- GaSi4C4N (R3m), temperature: 300: DFT (r2SCAN) lattice thermal conductivity along c at 300 K by the Boltzmann equation in r2SCAN 76.09 W/(m K)
- TaAu$_3$Te$_4$ (P$\bar{4}$3m), temperature: 300: r2SCAN+rVV10 lattice thermal conductivity along c at 300 K by the Boltzmann equation in r2SCAN 1.81 W/(m K)
- YAg$_2$Zn$_2$As$_3$O$_{12}$ (I4$_1$/acd), temperature: 300: DFT (r2SCAN) lattice thermal conductivity along c at 300 K by the Boltzmann equation in r2SCAN 2.13 W/(m K)
- ordered Cs$_{0.5}$Na$_{0.5}$SnSb (P3m1), temperature: 300: r2SCAN+rVV10 lattice thermal conductivity along c at 300 K by the Boltzmann equation in r2SCAN 0.66 W/(m K)
- AlN, temperature: 300: DFT (r2SCAN) lattice thermal conductivity along c at 300 K by the Boltzmann equation in r2SCAN 311.52 W/(m K); vs measured: thermal conductivity 260 W/(m K) (substrate ceramic)
- In$_4$Ag$_3$LiTe$_8$ (P$\bar{4}$), temperature: 300: DFT (r2SCAN) lattice thermal conductivity along c at 300 K by the Boltzmann equation in r2SCAN 1.60 W/(m K)
- Bi$_2$SnPbRbCs (P2$_1$2$_1$2$_1$), temperature: 300: DFT (r2SCAN) lattice thermal conductivity along c at 300 K by the Boltzmann equation in r2SCAN 0.12 W/(m K)
- Zn$_{11}$SiSb$_{10}$ (P1), temperature: 300: DFT (r2SCAN) lattice thermal conductivity along c at 300 K by the Boltzmann equation in r2SCAN 1.58 W/(m K)
- wurtzite GaSb, temperature: 300: DFT (r2SCAN) lattice thermal conductivity along c at 300 K by the Boltzmann equation in r2SCAN 26.99 W/(m K); vs measured: GaSb (zincblende, F-43m): thermal conductivity 0.33 W/(cm K)
- spinel Mg$_2$GeO$_4$, temperature: 300: DFT (r2SCAN) lattice thermal conductivity along c at 300 K by the Boltzmann equation in r2SCAN 34.17 W/(m K), rise in the lattice thermal conductivity in r2SCAN at 300 K with one isotope of each element 4.6 %
- YCaB$_3$O$_7$ (Cmm2), temperature: 300: DFT (r2SCAN) lattice thermal conductivity along c at 300 K by the Boltzmann equation in r2SCAN 12.79 W/(m K)
- Be$_8$BAsSe$_2$S$_6$ (P3m1), temperature: 300: DFT (r2SCAN) lattice thermal conductivity along c at 300 K by the Boltzmann equation in r2SCAN 29.59 W/(m K)